Q: What does B3LYP-D4/C-PCM with 12 explicit outer waters give for [CrCl(H2O)5]2+ (solvent: water) (octahedral, S = 3/2)?
A: The average Cr–Cl bond length is 2.332 angstrom, the average Cr–OH₂ bond length is 2.011 angstrom, the number of hydrogen bonds donated to outer-sphere water molecules is 10 and the number of H-bonds accepted from outer-shell waters is 2.